Calculated properties

We ran DFT (r2SCAN) on one impact of a neutral 15 eV He atom on clean W(100) (incident along the normal, on a line that passes 1.36 Å from W at the top and 1.23 Å from W 1.5 Å below the top, slab at 0 K, at the moment of the greatest force on the projectile) (remark: not checked against measurements; one trajectory, not a mean) and found that its potential energy relative to the slab at rest and the projectile at infinity is 11.41 eV.